rhombohedral Rb2Sn2O3 in #166, [1-100], [0001] shear strain component = +2.4% by PBE0@PBE -> theoretical band gap 2.32 eV
Cs2BaPb2Te4 in C2/m, +3.6% shear strain between [001] and [010] by GW (G0W0@HSE06) -> theoretical band gap 1.67 eV
tetragonal MnPdNiGa in #119 by PBEsol+DMFT -> theoretical band gap 0.00 eV
tetragonal Sr2Ir4InGe3 in #115, fixed Ca2Ir4InGe3 cell by HSEsol -> theoretical band gap 0.00 eV
tetragonal SrLa3Mg4 in #141 by HSE06 hybrid DFT -> theoretical band gap 0.00 eV
rhombohedral HgZn3Se3Te in #160 by HSE06 hybrid DFT -> theoretical band gap 1.11 eV
tetragonal CuInBr4 in #82 by LAK -> theoretical band gap 1.65 eV
trigonal Ag8CuBi3 in #156 by HISS -> theoretical band gap 0.00 eV
monoclinic Ag2ZnSiSe2Te2 in #5, [100] axis strained uniaxially by -1% by HSE06 hybrid DFT -> theoretical band gap 1.22 eV
V5RuGe2 in P-4m2, -0.8% uniaxial strain along [100] by DFT (PBEsol) -> theoretical band gap 0.00 eV
monteponite (CdO), (001) biaxial strain, ε∥ = +2%, ε⊥ = 0 by HSE06 hybrid DFT (remark: doubtful) -> theoretical band gap 0.74 eV; vs experimental value: unstrained CdO (rocksalt, Fm-3m): band gap 0.84 eV (300 K, indirect)
tetragonal Rb2SBr4 in #139, [100], [001] shear strain component = +3% by rSCAN -> theoretical band gap 2.20 eV